HSE06+TS (on r²SCAN+D4's structures) predicts that CdAlCl4 (space group P-1, triclinic) (scheme: MBD-FI, parts: layers) has an E_exf (HSE06+TS) of 10.5 meV Å⁻².

HSE06+TS (on r²SCAN+D4's structures) predicts that Sb3AsO2S4 (space group P1, triclinic) (scheme: MBD-FI, parts: layers) has an E_exf (HSE06+TS) of 22.7 meV Å⁻².